Simulation summary

At the DD-RSH-CAM level, a nickel-on-molybdenum substitution in 2H-molybdenum diselenide (remark: less sure for a partly filled d or f shell; this method missed its lab check) shows an acceptor ionization energy (0/-) of 0.47 eV, an acceptor level (0/-) below E$_{c}$ of 0.92 eV, a double acceptor level (-/2-) above E$_{v}$ of 1.08 eV and a double acceptor level (-/2-) below E$_{c}$ of 0.31 eV.

At the HSE06 level, a bismuth-on-sulfur substitution in ordered GeSe$_{0.75}$S$_{0.25}$ (No. 2) (chemically ordered alloy) (remark: may be too deep; spin-orbit coupling matters here, and is left out; a less sure level; not checked against measurements) shows a donor level (+/0) above E$_{v}$ of 0.21 eV and a donor ionization energy (+/0) of 1.26 eV.

According to HSE06, a pair made of substitutional antimony and substitutional selenium in silicon (global-minimum configuration found for each charge state) (remark: the pair may not be bound) has a double donor level (2+/+) above E$_{v}$ of 0.01 eV, a d(E$_{T}$ − E$_{V}$)/dp, +2/+1 level of -16 meV/GPa and a ∂(E$_{CBM}$ − ε(+2/+1))/∂P of -2 meV/GPa.

At the r²SCAN level, B on N's site in BN (F-43m) (net spin 0 μB at charge +2 and 1 μB at charge +1) (remark: the spin is unsure; one charge would lose its carrier to a band; this method missed its lab check) shows a double donor level (2+/+) above E$_{v}$ of -0.11 eV and a double donor level (2+/+) below E$_{c}$ of 5.11 eV.

According to r²SCAN, a pair made of an aluminum-on-zinc substitution and interstitial oxygen in IGZO (No. 10) (ordered cations, spin moment of 0 μB in the +1 charge state and 1 μB in the 0 charge state, with the +1 state in a metastable geometry) (remark: one charge is never the lowest (negative U); this method missed its lab check) has a donor level (+/0) above E$_{v}$ of 0.79 eV and a donor ionization energy (+/0) of 1.00 eV.

According to r2SCAN with HSE06 band edges, a tungsten-on-barium substitution in rhombohedral barium titanate (No. 160) (remark: spin-orbit coupling matters here, and is left out; less sure for a partly filled d or f shell; the host's gap is unsure) has a transition level (4+/3+) above E$_{v}$ of 2.79 eV, a transition level (4+/3+) below E$_{c}$ of 1.17 eV, a triple donor level (3+/2+) above E$_{v}$ of 3.06 eV and a triple donor level (3+/2+) below E$_{c}$ of 0.90 eV.

At the r²SCAN level, a pair made of a lattice vacancy and a hydrogen interstitial defect in germanium (global-minimum configuration found for each charge state) (remark: the spin is unsure) shows a double acceptor level (-/2-) above E$_{v}$ of 0.30 eV, a d(E$_{T}$ − E$_{V}$)/dp, -1/-2 level of -1 meV/GPa and a ∂(E$_{CBM}$ − ε(-1/-2))/∂P of 48 meV/GPa.

According to rev-vdW-DF2, S-site Ni in free-standing 1T-SnS$_{2}$ single layer (remark: the same atoms are lower as another defect; such values missed their lab check) has an acceptor ionization energy (0/-) of 1.68 eV, an acceptor level (0/-) below E$_{c}$ of -0.20 eV and an ε(0/-1) vs. vacuum of -5.26 eV.

According to r2SCAN with HSE06 band edges, a gadolinium-on-germanium substitution in α-quartz germanium dioxide (remark: an unsure finite-size correction; the carriers may be the host's own; a charge may not be stable; the host's gap may be too narrow; the carriers probably lie mostly on the host's atoms; this method missed its lab check; 4f levels left out) has a triple donor level (3+/2+) above E$_{v}$ of 0.60 eV and a triple donor level (3+/2+) below E$_{c}$ of 4.88 eV.

At the HSE06 level, C on Al's site next to a vacancy of Al in alpha-Al2O3 (R-3c) (in its lowest form at each charge) (remark: the spin is unsure; not checked against measurements) shows an acceptor ionization energy (0/-) of 1.39 eV, a d(E$_{T}$ − E$_{V}$)/dp, 0/-1 level of 2 meV/GPa and a ∂(E$_{CBM}$ − ε(0/-1))/∂P of 49 meV/GPa.

At the r2SCAN with HSE06 band edges level, a gold-on-lanthanum substitution in rhombohedral lanthanum aluminate (No. 167) (remark: spin-orbit coupling matters here, and is left out; less sure for a partly filled d or f shell; r2SCAN misplaces the host's 4f levels; a charge may not be stable; an unsure finite-size correction; the host's gap may be too narrow) shows a transition level (3-/4-) above E$_{v}$ of 5.21 eV and a transition level (3-/4-) below E$_{c}$ of 0.11 eV.

According to HSE06, C on Se's site in MgZn3Se4 (P-43m) (an ordered alloy) (remark: the host's gap may be too narrow) has a double acceptor level (-/2-) above E$_{v}$ of 1.90 eV and a double acceptor level (-/2-) below E$_{c}$ of 0.74 eV.

According to r²SCAN, a pair made of a germanium-on-gallium substitution and a nitrogen-on-oxygen substitution in β-gallium oxide (No. 12) (global-minimum configuration found for each charge state) (remark: its two charges lie on unlike sites or axes; not checked against measurements) has a donor level (+/0) above E$_{v}$ of 1.02 eV, a d(E$_{T}$ − E$_{V}$)/dp, +1/0 level of 2 meV/GPa and a ∂(E$_{CBM}$ − ε(+1/0))/∂P of 43 meV/GPa.

According to DD-r2SCAN, a pair made of a magnesium-on-indium substitution and a zinc-on-indium substitution in bixbyite indium oxide (No. 206) (global-minimum configuration found for each charge state) (remark: the pair may not be bound; its two charges lie on unlike sites or axes; not checked against measurements) has a transition level (0/2-) above E$_{v}$ of 2.12 eV, a d(E$_{T}$ − E$_{V}$)/dp, 0/-2 level of 4 meV/GPa and a ∂(E$_{CBM}$ − ε(0/-2))/∂P of 31 meV/GPa.

According to DD-RSH-CAM, Ca on Nb's site in ferroelectric LiNbO3 (R3c) has a transition level (+/3-) above E$_{v}$ of 2.50 eV and a transition level (+/3-) below E$_{c}$ of 3.69 eV.

According to HSE06, a pair made of an iron-on-gallium substitution and interstitial nitrogen in gallium nitride (global-minimum configuration found for each charge state) (remark: not checked against measurements) has a donor level (+/0) above E$_{v}$ of 1.59 eV, a d(E$_{T}$ − E$_{V}$)/dp, +1/0 level of -9 meV/GPa and a ∂(E$_{CBM}$ − ε(+1/0))/∂P of 47 meV/GPa.

According to r2SCAN+rVV10+SOC, vanadium on Mo's site beside O on Te's site in free-standing monolayer 2H-MoTe2 (remark: such values missed their lab check) has a donor level (+/0) above E$_{v}$ of -0.29 eV, a donor ionization energy (+/0) of 1.33 eV, an ε(+1/0) vs. vacuum of -5.23 eV, an acceptor ionization energy (0/-) of 0.42 eV, an acceptor level (0/-) below E$_{c}$ of 0.62 eV and an ε(0/-1) vs. vacuum of -4.53 eV.

According to HSE06, a sulfur-on-oxygen substitution in ordered Hf$_{0.5}$Zr$_{0.5}$O$_{2}$ (No. 7) (O site, CN = 2 Hf + 1 Zr, ⟨d⟩ = 2.11 Å, M = 1 μB (q = +3) and 0 μB (q = +2), metastable geometry for q = +3) (remark: one charge is never the lowest (negative U); the host itself traps this carrier about as well) has a triple donor level (3+/2+) above E$_{v}$ of 0.49 eV and a triple donor level (3+/2+) below E$_{c}$ of 5.13 eV.

At the HSE06 level, a selenium–zinc divacancy in zinc selenide (global-minimum configuration found for each charge state) (remark: not checked against measurements) shows a donor level (+/0) above E$_{v}$ of 0.09 eV, a d(E$_{T}$ − E$_{V}$)/dp, +1/0 level of -33 meV/GPa and a ∂(E$_{CBM}$ − ε(+1/0))/∂P of 105 meV/GPa.

At the HSE06 level, an antimony-on-zinc substitution in ordered ZnSe$_{0.25}$S$_{0.75}$ (No. 215) (chemically ordered alloy) (remark: a charge may not be stable; the host's gap may be too narrow) shows a triple donor level (3+/2+) above E$_{v}$ of 0.15 eV, a triple donor level (3+/2+) below E$_{c}$ of 2.89 eV, a double donor level (2+/+) above E$_{v}$ of 0.38 eV and a double donor level (2+/+) below E$_{c}$ of 2.66 eV.

According to HSE06, a palladium-on-gallium substitution in ordered Ga$_{0.125}$Al$_{0.875}$N (No. 8) (chemically ordered alloy) (remark: less sure for a partly filled d or f shell; the host's gap may be too narrow) has a donor level (+/0) above E$_{v}$ of 1.06 eV, a donor ionization energy (+/0) of 4.17 eV, an acceptor ionization energy (0/-) of 2.48 eV, an acceptor level (0/-) below E$_{c}$ of 2.75 eV, a double acceptor level (-/2-) above E$_{v}$ of 3.50 eV and a double acceptor level (-/2-) below E$_{c}$ of 1.73 eV.

According to DD-r2SCAN, a nitrogen-on-oxygen substitution in A-type lanthanum oxide (spin state with total moment 1 μB for defect charge +2 and 0 μB for defect charge +1) (remark: one charge is never the lowest (negative U)) has a double donor level (2+/+) above E$_{v}$ of 2.56 eV and a double donor level (2+/+) below E$_{c}$ of 3.48 eV.

At the HSE06 level, interstitial O in Ge4SeS3 (P-1) (an ordered alloy) (remark: a lower state may be missing; this method missed its lab check) shows a transition level (0/2-) above E$_{v}$ of 1.14 eV and a transition level (0/2-) below E$_{c}$ of 0.50 eV.

According to r2SCAN with HSE06 band edges + a hydrogenic model with r2SCAN's band mass, a scandium-on-zinc substitution in zinc orthostannate (No. 91) (substitutional site 4a, coordination number 6 with O ligands, mean bond length at the site 2.13 Å) (remark: less sure for a partly filled d or f shell; the host's gap may be too narrow; this method missed its lab check) has a donor level (+/0) above E$_{v}$ of 3.24 eV and a donor ionization energy (+/0) of 0.03 eV.

At the DD-RSH-CAM level, a potassium-on-molybdenum substitution in rhombohedral molybdenum disulfide (remark: a charge may not be stable) shows a triple acceptor level (2-/3-) above E$_{v}$ of 1.21 eV and a triple acceptor level (2-/3-) below E$_{c}$ of 0.11 eV.

At the r2SCAN+rVV10+SOC level, isolated O adatom on an unsupported SnO monolayer (remark: the adatom has sunk in, nearly as a split interstitial; such values missed their lab check) shows a transition level (2+/0) above E$_{v}$ of 0.17 eV, a transition level (2+/0) below E$_{c}$ of 3.24 eV and an ε(+2/0) vs. vacuum of -5.69 eV.

According to DD-r2SCAN, Pt on Al's site in wurtzite AlN (P63mc) (net spin 1 μB at charge -2 and 0 μB at charge -3) has a triple acceptor level (2-/3-) above E$_{v}$ of 4.83 eV and a triple acceptor level (2-/3-) below E$_{c}$ of 1.81 eV.

At the r²SCAN level, a tantalum interstitial defect in gallium arsenide (global-minimum configuration found for each charge state) (remark: one charge would lose its carrier to a band) shows a donor level (+/0) above E$_{v}$ of 1.01 eV, a d(E$_{T}$ − E$_{V}$)/dp, +1/0 level of -8 meV/GPa and a ∂(E$_{CBM}$ − ε(+1/0))/∂P of 118 meV/GPa.

At the DD-RSH-CAM level, a gold-on-aluminum substitution in ordered Ga$_{0.875}$Al$_{0.125}$As (No. 216) (chemically ordered alloy) (remark: spin-orbit coupling matters here, and is left out; may be too deep; less sure for a partly filled d or f shell; a less sure level) shows an acceptor ionization energy (0/-) of 0.49 eV and an acceptor level (0/-) below E$_{c}$ of 1.21 eV.

According to HSE06, a copper-on-titanium substitution in PZT 50/50 (No. 160) (remark: less sure for a partly filled d or f shell; the host's gap is unsure; this method missed its lab check) has a transition level (+/-) above E$_{v}$ of 0.29 eV and a transition level (+/-) below E$_{c}$ of 3.63 eV.

At the DD-r2SCAN level, a pair made of a silicon-on-indium substitution and an indium vacancy in CuAu-I ordered In$_{0.5}$Ga$_{0.5}$As (ordered alloy, ground-state structure in each charge state) (remark: not checked against measurements) shows a double acceptor level (-/2-) above E$_{v}$ of 0.48 eV, a d(E$_{T}$ − E$_{V}$)/dp, -1/-2 level of 7 meV/GPa and a ∂(E$_{CBM}$ − ε(-1/-2))/∂P of 92 meV/GPa.

At the DD-r2SCAN level, a pair made of a tellurium-on-phosphorus substitution and a gallium vacancy in gallium phosphide (global-minimum configuration found for each charge state) (remark: not checked against measurements) shows a double acceptor level (-/2-) above E$_{v}$ of 0.90 eV, a d(E$_{T}$ − E$_{V}$)/dp, -1/-2 level of -12 meV/GPa and a ∂(E$_{CBM}$ − ε(-1/-2))/∂P of -6 meV/GPa.